With CCSD(T)//ωB97X-D3(BJ), we obtain for gaseous SnMe2(OH) (name: hydroxodimethyltin) (remark: not checked against measurements) a vertical ionization energy of 7.55 eV, an adiabatic ionisation energy of 6.64 eV, a vertical electron affinity of 1.28 eV, an adiabatic electron affinity of 1.93 eV and a vertical detachment energy of the anion of 2.49 eV.